DFT results

According to r²SCAN on r²SCAN+rVV10 geometries, a free-standing ZrO$_{2}$ slab (parent phase: antipolar orthorhombic Pbca, orientation: (010), cation layers: 6) (Miller indices referred to a 10.1 × 5.3 × 5.1 Å cell, under +1.5% biaxial strain, clean surfaces) (remark: not checked against measurements) has a surface energy σ (mean of both faces, relative to the equally strained crystal) of 1.6 J m⁻², a relative energy (unstrained monoclinic P21/c bulk taken as zero) of 485.3 meV per cation, an energy of the equally strained parent crystal relative to the unstrained bulk monoclinic (P21/c) phase of 52.3 meV per cation and an unsigned vacuum potential jump ΔV$_{vac}$ between opposite faces of 0.00 eV.
At the LDA on r²SCAN+rVV10 geometries level, a free-standing (100) film of 3 cation layers cut from monoclinic (P21/c) Hf0.5Zr0.5O2 (Hf and Zr in alternate planes, bare) (remark: not checked against measurements; it may have no barrier to the lower form; only metastable) shows a surface energy σ (mean of both faces) of 2.3 J m⁻², an E$_{rel}$ (reference: bulk monoclinic P21/c) of 1319.7 meV per cation and an unsigned vacuum potential jump ΔV$_{vac}$ between opposite faces of 1.06 eV.
At the r²SCAN+rVV10 level, a free-standing (-111) film of 3 cation layers cut from monoclinic (P21/c) HfO2 (bare) (remark: not checked against measurements) shows a surface energy σ (mean of both faces) of 1.5 J m⁻², an E$_{rel}$ (reference: bulk monoclinic P21/c) of 680.7 meV per cation and an unsigned vacuum potential jump ΔV$_{vac}$ between opposite faces of 0.00 eV.